Calculations on the reaction Ru(cymene)(chd)* + O* → Ru(cyclo[C(CH(CH3)2)CHCHC(CH2)CHCH])(chd)* + OH* on Ru(0001) precovered with 7.5 O per nm² (1.59 nm² cell, chd: 1,3-cyclohexadiene, cymene: p-cymene) with r²SCAN+rVV10//rev-vdW-DF2 (remark: the same calculation in rev-vdW-DF2 missed its lab check on clean surfaces' barriers; includes a transfer of charge that depends on the cell, and is probably overstated) yield an ETS − EIS, with the reactants adsorbed separately as the initial state of 1.38 eV. Calculations on the reaction Rh(MeCp)(chd)* + O* → Rh(MeCp)* + cyclo[CH(O)CH2CH2CHCHCH]* on Rh(111) (chd: 1,3-cyclohexadiene) with r²SCAN+rVV10//rev-vdW-DF2 (remark: the same calculation in rev-vdW-DF2 missed its lab check; only an estimate, as no saddle converged; the slab's lower magnetic state isn't used; further bonds break past the saddle) yield an ETS − EIS, with the reactants adsorbed separately as the initial state of 1.93 eV. With optB88-vdW//rev-vdW-DF2, we obtain for the reaction of adsorbed MoI₄ with adsorbed H to give adsorbed MoI₃ and adsorbed HI on Mo(110) pre-covered with 10.7 H atoms per nm² (1.12 nm² surface supercell) (remark: the same calculation in rev-vdW-DF2 missed its lab check on clean surfaces' barriers; it may split as it lands; the barrier may be too high, as the path starts above the reactants' lowest state; close to its periodic image, so may depend on the cell's size; only an estimate, as no saddle converged) an ETS − EIS, with the reactants adsorbed separately as the initial state of 2.37 eV. Calculations on Ir(acac)2* + O* → Ir(CH₃C(O)CHC(CH₂)O)(acac)* + OH* on Ir(100) (acac: acetylacetonate) with RPBE//rev-vdW-DF2 (remark: the barrier may be too low, as DFT didn't follow the whole path; the barrier may be far too high, as the path may not begin at the reactant's lowest pose) yield an ETS − EIS, with the reactants adsorbed separately as the initial state of 1.36 eV.